| crystal | space group | system | method | energy relative to the unstrained cell [meV/atom] | mean in-plane stress, positive in tension [GPa] |
|---|---|---|---|---|---|
| AlB5N6 | Cm | +0.8% biaxial strain in the (001) plane | LDA | 2.100 | 6.831 |